PBEsol+SOC gives Ti$_{3}$Pd$_{4}$In$_{2}$(0001) in P$\bar{3}$m1 (slab thickness = 8.5 Å) (remark: doubtful) a highest spin magnetic moment among all atomic sites of 0.000 Bohr magnetons.

r2SCAN meta-GGA predicts that Re substituting for Ge in pyrite-type GeN$_{2}$ (substitution level 1/8) (remark: doubtful) has a highest spin magnetic moment among all atomic sites of 1.667 Bohr magnetons.

HSE06 hybrid DFT predicts that InNiO$_{3}$(001) in Pnma (slab thickness = 7.6 Å) has a highest spin magnetic moment among all atomic sites of 1.028 Bohr magnetons.

HSE12 predicts that a neutral Na-site vacancy in NaSrRu$_{2}$O$_{6}$ in Pmc2$_{1}$ (40-atom simulation cell) has a highest spin magnetic moment among all atomic sites of 1.565 Bohr magnetons.

HISS gives Ni$_{8}$N in Fm$\bar{3}$m a highest spin magnetic moment among all atomic sites of 0.873 Bohr magnetons.

HSE06 hybrid DFT predicts that VSnS$_{4}$(001) in P2$_{1}$/c (slab thickness = 6.2 Å) has a highest spin magnetic moment among all atomic sites of 1.144 Bohr magnetons.

DFT (PBEsol) predicts that sanguite (potassium copper trichloride) in P2$_{1}$/c (remark: not the ground state) has a highest spin magnetic moment among all atomic sites of 0.488 Bohr magnetons.

HLE17 gives Ge substituting for As in AsOF in Cc (substitution level 1/12) (remark: doubtful: differences from other cells or methods may come from unequal k-meshes, smearings or other settings) a highest spin magnetic moment among all atomic sites of 0.420 Bohr magnetons.

DFT (PBEsol) predicts that K$_{2}$H$_{2}$MnOF$_{5}$ in P2$_{1}$/m (remark: not the ground state) has a highest spin magnetic moment among all atomic sites of 3.323 Bohr magnetons.

HLE16 gives Cs$_{2}$CdNiF$_{6}$ in Fm$\bar{3}$m (remark: not the ground state) a highest spin magnetic moment among all atomic sites of 1.648 Bohr magnetons.

HISS gives FeCu$_{3}$Sb$_{4}$Te$_{4}$ in Pm (remark: not the ground state) a highest spin magnetic moment among all atomic sites of 2.890 Bohr magnetons and an energy relative to the composition-weighted average of CuSbTe and FeSbTe in their Pnma forms of -1.489 meV atom⁻¹.

r2SCAN meta-GGA predicts that Pt substituting for Ni in Rh$_{2}$NiSn in Fm$\bar{3}$m (substitution level 1/8) has a highest spin magnetic moment among all atomic sites of 1.026 Bohr magnetons.

LDA+U gives Rb2FeF5 in P4/mmm (remark: not the ground state) a highest spin magnetic moment among all atomic sites of 4.216 Bohr magnetons. Experimentally, Rb2FeF5 (Pnma) has an ordered moment of 3.4 μB (for Fe, extrapolated to low temperature, non-collinear, neutron diffraction).

LAK predicts that LiSrCrF$_{6}$ in P312 has a highest spin magnetic moment among all atomic sites of 2.841 Bohr magnetons.

HSEsol predicts that Mn substituting for W in TaWMo$_{3}$N$_{5}$ in P3m1 (substitution level 1/4) has a highest spin magnetic moment among all atomic sites of 3.930 Bohr magnetons.

HSE06 hybrid DFT gives the (110) surface of Mn2FePdNi2 in P4mm (3.9 Å film) a highest spin magnetic moment among all atomic sites of 4.369 Bohr magnetons.

rVV10 gives a neutral In-on-Hf antisite (site 1 of 2) in CuInHf$_{2}$O$_{6}$ in R3 (40-atom simulation cell) a highest spin magnetic moment among all atomic sites of 0.209 Bohr magnetons.

HSE06 hybrid DFT gives the (100) surface of VAlO3 in P21/m (9.8 Å film) (remark: not the ground state) a highest spin magnetic moment among all atomic sites of 1.686 Bohr magnetons.

r²SCAN+rVV10 gives Sr$_{2}$MnO$_{3}$F(100) in P4/nmm (slab thickness = 7.6 Å) (remark: not the ground state) a highest spin magnetic moment among all atomic sites of 3.311 Bohr magnetons.

DFT (PBEsol) predicts that Ce$_{2}$In(11$\bar{2}$0) in P6$_{3}$/mmc (slab thickness = 5.4 Å) has a highest spin magnetic moment among all atomic sites of 0.200 Bohr magnetons.

HSE06 hybrid DFT predicts that Rb$_{3}$CrH$_{6}$(110) in Fm$\bar{3}$m (slab thickness = 6.2 Å) has a highest spin magnetic moment among all atomic sites of 2.403 Bohr magnetons.

DFT (PBEsol) predicts that GdGa$_{3}$O$_{6}$ in C2/m has a highest spin magnetic moment among all atomic sites of 6.776 Bohr magnetons.

r²SCAN+rVV10 gives CsNiBr$_{3}$ (cesium nickel bromide) in P6$_{3}$/mmc a highest spin magnetic moment among all atomic sites of 1.550 Bohr magnetons.

SCAN0 gives NiAsO$_{4}$ in I4$_{1}$md a highest spin magnetic moment among all atomic sites of 1.268 Bohr magnetons.

HSE06 hybrid DFT predicts that La$_{3}$TiAlS$_{7}$ in P6$_{3}$ has a highest spin magnetic moment among all atomic sites of 1.414 Bohr magnetons.

HISS gives a neutral P interstitial in AlPS$_{4}$ (aluminum thiophosphate) in C2/m (48-atom simulation cell) (remark: doubtful: the result may have an error that comes from the set-up or the analysis) a highest spin magnetic moment among all atomic sites of 0.277 Bohr magnetons.

GAM predicts that CaMn$_{2}$NAs in Cmcm has a highest spin magnetic moment among all atomic sites of 3.618 Bohr magnetons.

r²SCAN+D3(BJ) predicts that an atomically thin sheet of Hf$_{2}$VSnSe$_{8}$ in P2/m (1 ML) (remark: not the ground state; doubtful) has a highest spin magnetic moment among all atomic sites of 1.286 Bohr magnetons.

DFT (PBEsol) predicts that Ti$_{4}$MnSe$_{8}$ in R$\bar{3}$m has a highest spin magnetic moment among all atomic sites of 4.016 Bohr magnetons.

r²SCAN+rVV10 predicts that CoPtF$_{6}$(10$\bar{1}$0) in R$\bar{3}$ (slab thickness = 7.2 Å) has a highest spin magnetic moment among all atomic sites of 2.947 Bohr magnetons.

DFT-LDA gives a neutral Mg interstitial in CaMg$_{2}$S$_{3}$ in P$\bar{3}$m1 (24-atom simulation cell) a highest spin magnetic moment among all atomic sites of 0.000 Bohr magnetons.

r²SCAN+rVV10 gives F substituting for O in NiPtO$_{3}$ in R$\bar{3}$ (substitution level 1/24) (remark: not the ground state) a highest spin magnetic moment among all atomic sites of 1.647 Bohr magnetons.